DFT results

- NaGaGeO₄ [I4̄], tin-on-gallium substitution, 1 out of 5: DD-RSH-CAM calculated largest gap near EF 4.472 eV, calculated highest occupied to lowest unoccupied eigenvalue gap 2.252 eV, net magnetic moment of the simulation cell (spin only) 1 μ_B, maximum local spin moment 0.146 μ_B
- Mg₂InSbN₄ [Pmn2₁], germanium-on-antimony substitution, 1 out of 4: MS1 calculated largest gap near EF 1.276 eV, calculated highest occupied to lowest unoccupied eigenvalue gap 0.044 eV
- Ba₄Au₂AsP [P2/m], neutral arsenic vacancy, 32-atom simulation cell: r²SCAN (remark: doubtful) calculated largest gap near EF 0.287 eV
- Ca₃NSb [P6₃/mmc]: vdW-DF-cx calculated largest gap near EF 0.681 eV, calculated highest occupied to lowest unoccupied eigenvalue gap 0.681 eV